DFT results

## La5Lu3Hf8O28 (lanthanum lutetium hafnium oxide) [R3m]
r2SCANh results
calculated band gap: 3.38 eV

## TlHgSi5As3 [P3m1]
DFT-HSE06 results
calculated band gap: 0.00 eV

## RbTiF5 (rubidium titanium fluoride) [Imma]
DFT-r2SCAN results
density: 3.30 g/cm³
energy above competing phases: 7 meV/atom
cohesive energy: 5.00 eV/atom

## NaScO2 [P63/mmc]
DFT-r2SCAN results
calculated band gap: 3.49 eV

## Ba3Au [P63/mcm]
DFT-PBEsol results
volume: 48.8 Å³ per atom

## Fe5CoSn2 [Amm2]
DFT-PBE results
largest atomic moment: 2.43 μB
magnetisation: 1.37 T
size of the spin polarisation at Fermi level: 31 %
lead of parallel spins over the best other order: 156 meV per magnetic atom

## Mn3Ru intermetallic [Cmcm]
DFT-r2SCAN results
bulk modulus: 126 GPa

## Zr4N3 [I4/mmm]
DFT-r2SCAN results
formation energy: -1.68 eV per atom

## CeTc2P2 (cerium technetium phosphide) [I4/mmm]
DFT-PBE results
volume: 16.9 Å³ per atom

## Cs2HgFe(CN)6 [Fm-3m], no spin
r2SCAN+rVV10 results
bulk modulus: 56 GPa

## Mn2NiAuSb2 (manganese nickel gold antimonide) [P3m1]
DFT-r2SCAN results
volume: 19.3 Å³ per atom

## Cl4O2F6 [P-1]
DFT-HSE06 results
calculated band gap: 3.66 eV

## La4C2Cl5 [Immm]
r2SCAN+rVV10 results
density: 4.66 g/cm³
energy above competing phases: -34 meV/atom
cohesive energy: 5.57 eV/atom
states at Fermi level: 0.19 per eV per atom

## KBiF6 [R-3]
DFT-HSE06 results
formation energy: -2.25 eV per atom

## P4S10 [R3]
r2SCAN+D4 results
net magnetic moment: 0.00 μB per atom

## As4S4N2H6 [C2]
r2SCAN+D4 results
volume: 18.6 Å³ per atom

## Ni2TeO6 [P42/mnm]
r2SCAN+U results
remark: the magnetic order is undecided
largest atomic moment: 1.20 μB
magnetisation: 0.26 T
size of the spin polarisation at Fermi level: 100 %
lead of parallel spins over the best other order: 2 meV per magnetic atom

## CsZnAs [P63/mmc]
r2SCAN+rVV10, from the elastic constants results
longitudinal sound speed of a polycrystal: 3.68 km/s
shear sound speed of a polycrystal: 2.19 km/s
Debye temperature from the elastic constants: 229 K

## CsLiHgSe2 [I-4m2]
r2SCAN+rVV10 results
density: 5.93 g/cm³
energy above competing phases: -36 meV/atom
cohesive energy: 2.77 eV/atom

## MoBe2 intermetallic [Fd-3m]
DFT-r2SCAN results
net magnetic moment: 0.00 μB per atom

## Hg4TeI2 [Fmm2]
rev-vdW-DF2 results
formation energy: -0.11 eV per atom

## half-Heusler GaLiSi
DFT-PBE results
calculated band gap: 0.18 eV

## KAgO2 (potassium silver oxide) [Pmmm]
DFT-r2SCAN results
calculated band gap: 0.99 eV

## ScNbN2 (scandium niobium nitride) [P63/mmc], start: HSE06
GW (G₀W₀@HSE06) results
calculated band gap: 0.56 eV